DFT results

With r²SCAN+SOC, we obtain for the (100) Y4BiTe3 surface (I4/mmm, tetragonal) (15.3 Å film) a WF of 3.1 eV.
Calculations on the (110) surface of TlInF3 (C2/m) (8.4 Å film) with PBEsol yield an electron affinity χ of 3.5 eV.
Calculations on Sc2Ni6Si (P-3m1, trigonal) with r²SCAN yield a density of states within about 0.2 eV of the Fermi energy of 0.533 states/eV per atom.
With HISS, we obtain for the (010) surface of TiWO5 (Cm) (9.4 Å film) an electron affinity χ of 5.0 eV.
Calculations on a neutral native antimony interstitial in Sb4Se3 (R-3m, rhombohedral) (28-atom cell) with HSE06+D3(BJ) yield a calculated E_LUMO − E_HOMO of 0.000 eV.
With PBEsol, we obtain for the (10-10) Al5Si surface (P-62m, hexagonal) (12.7 Å film) a WF of 4.2 eV.
With HSE06, we obtain for the (010) surface of CuHgO2 (C2/m) (7.5 Å film) a net magnetic moment μ of 0.1 Bohr magnetons per atom.
Calculations on the neutral molybdenum vacancy (3-fold site) in Zr2Mo2C3 (R3m, rhombohedral) (28-atom cell) with PBEsol yield a density of states within about 0.4 eV of the Fermi energy of 0.492 states/eV per atom.